Computed values

With SevenNet-0 (machine-learned potential), we obtain for Cu5Sc (F-43m) a formation energy per atom of -0.2 eV/atom.
With r2SCAN+rVV10, we obtain for GaIn5S3Se3 (P3m1) (remark: doubtful: it includes the strain energy of another functional's geometry) a formation energy per atom of -0.7 eV/atom.
Calculations on Al5Ni (P4/mmm) with TPSS (remark: doubtful: it includes the strain energy of another functional's geometry) yield a formation energy per atom of -0.2 eV/atom.
Calculations on KLiMgO2 (C2/m) with HSE06 yield a formation energy per atom of -2.0 eV/atom.
With r2SCAN, we obtain for AuBrCs2 (P4/mmm) a formation energy per atom of -1.2 eV/atom.
Calculations on Re2GaC (P63/mmc) with HSE06 yield a formation energy per atom of 0.3 eV/atom.
With WC, we obtain for Au2Hf (I4/mmm) a formation energy per atom of -0.6 eV/atom.
With vdW-DF3-opt2, we obtain for AgCuPtSb (F-43m) a formation energy per atom of 0.0 eV/atom.
With SCAN, we obtain for CaSeSrTe (R3m) a formation energy per atom of -2.1 eV/atom.
With PET-OMAD-S (machine-learned potential), we obtain for AlAs4GaIn2 (P3m1) a formation energy per atom of -0.3 eV/atom.
Calculations on CaGaGeRh3 (P-6m2) with r2SCAN+D3(BJ)-ATM+SOC yield a formation energy per atom of -0.7 eV/atom.
With LDA, we obtain for N3TiZr2 (Immm) (remark: doubtful: it includes the strain energy of another functional's geometry) a formation energy per atom of -2.1 eV/atom.